Simulation summary

According to HSE06, the tin vanadium oxide SnV$_{3}$O$_{8}$ [P1, No. 1] has a computed energy gap of 2.24 eV.